Crystal, Space group, Functional, Remark, net magnetic moment μ [Bohr magnetons per atom]
LaHfSiB3O10, Pc, HSE06, -, 0.00
GdAg8Hg15ZnB7Se32, P-4, r2SCAN, the magnetic order is undecided, 0.11
Ba3PbO5, P4/ncc, r²SCAN+rVV10, -, 0.00
MgTi2CON, P4/nmm, r2SCAN, -, 0.00
Rb4Sr2ZrNbO7N, P1, r²SCAN+rVV10, -, 0.00
Ni2Sb, C2/m, revTPSS, -, 0.00
Ni15OsIr2Zn2, R-3m, r2SCAN, -, 0.59
Y5SiSe4, I4/m, r2SCAN, -, 0.00